When Al1 Fe4 Sb2 Ta3 in P3m1, no. 156 is calculated with DFT-r2SCAN, the mass per unit volume is 11.17 g/cm3, the signed distance to the hull of all other phases (positive above) is 75 meV/atom and the cohesive energy of the solid is 5.25 eV atom⁻¹.
When Co2 Cs4 N7 Re1 V1 in P-1, no. 2 is calculated with DFT-r2SCAN, the mass per unit volume is 5.38 g/cm3, the signed distance to the hull of all other phases (positive above) is 102 meV/atom and the cohesive energy of the solid is 4.26 eV atom⁻¹.
When Lu4 N16 Na1 O1 P1 Si8 in P1, no. 1 is calculated with DFT-r2SCAN, the mass per unit volume is 5.45 g/cm3 and the cohesive energy of the solid is 5.96 eV atom⁻¹.
Measurements on TmP (Fm-3m) find a density of 7.669 g/cm³ (X-ray). We ran DFT-r2SCAN on NaCl-type TmP and found that its mass per unit volume is 7.66 g/cm3, its signed distance to the hull of all other phases (positive above) is -282 meV/atom and its density of states at the Fermi level is 0.08 per eV per atom.
We ran r²SCAN+rVV10 on Ga2 Ge1 Te2 in P-3m1, no. 164 and found that its mass per unit volume is 5.39 g/cm3, its signed distance to the hull of all other phases (positive above) is 5 meV/atom and its cohesive energy of the solid is 3.36 eV atom⁻¹.
When Zn2PtO4 in Cm is calculated with DFT-r2SCAN, the mass per unit volume is 8.26 g/cm3, the signed distance to the hull of all other phases (positive above) is 13 meV/atom and the cohesive energy of the solid is 4.05 eV atom⁻¹.
We ran r²SCAN+U on Na2Ni3O7 in P-1 and found that its mass per unit volume is 4.31 g/cm3 and its signed distance to the hull of all other phases (positive above) is 51 meV/atom.
When Co4 Fe1 Mn3 Sb2 in R-3m, no. 166 is calculated with DFT-r2SCAN, the mass per unit volume is 9.01 g/cm3, the signed distance to the hull of all other phases (positive above) is 111 meV/atom, the cohesive energy of the solid is 3.93 eV atom⁻¹ and the density of states at the Fermi level is 0.26 per eV per atom.
When Zn2Ti3Se2S6 in P4332 is calculated with r²SCAN+rVV10, the mass per unit volume is 3.91 g/cm3, the signed distance to the hull of all other phases (positive above) is 118 meV/atom and the cohesive energy of the solid is 4.41 eV atom⁻¹.
We ran DFT-r2SCAN on Ba1 Ir1 Sc1 in P4/nmm, no. 129 and found that its mass per unit volume is 6.88 g/cm3, its cohesive energy of the solid is 5.01 eV atom⁻¹ and its density of states at the Fermi level is 0.35 per eV per atom.
When Ba2(SO4)2·H2O in P31, no. 144 is calculated with DFT-r2SCAN, the mass per unit volume is 3.72 g/cm3 and the cohesive energy of the solid is 4.79 eV atom⁻¹.
When TiSeS in Imma is calculated with DFT-r2SCAN, the mass per unit volume is 4.16 g/cm3, the signed distance to the hull of all other phases (positive above) is 25 meV/atom, the cohesive energy of the solid is 4.77 eV atom⁻¹ and the density of states at the Fermi level is 0.04 per eV per atom.
We ran DFT-r2SCAN on Al3 As12 Ga8 Zn1 in P-42m, no. 111 and found that its mass per unit volume is 4.88 g/cm3, its signed distance to the hull of all other phases (positive above) is 21 meV/atom, its cohesive energy of the solid is 3.35 eV atom⁻¹ and its density of states at the Fermi level is 0.18 per eV per atom.
When Ag1 Na1 Po3 Th1 in Pnma, no. 62 (no spin) is calculated with r²SCAN+rVV10, the mass per unit volume is 8.62 g/cm3 and the cohesive energy of the solid is 3.75 eV atom⁻¹.
We ran DFT-r2SCAN on Nb1 O5 P1 in Pna21, no. 33 and found that its mass per unit volume is 3.33 g/cm3, its signed distance to the hull of all other phases (positive above) is -37 meV/atom and its cohesive energy of the solid is 6.12 eV atom⁻¹.
We ran DFT-r2SCAN on Cd1 Hf2 N3 Zr2 in P63/mmc, no. 194 and found that its mass per unit volume is 10.00 g/cm3, its signed distance to the hull of all other phases (positive above) is 40 meV/atom, its cohesive energy of the solid is 6.42 eV atom⁻¹ and its density of states at the Fermi level is 0.37 per eV per atom.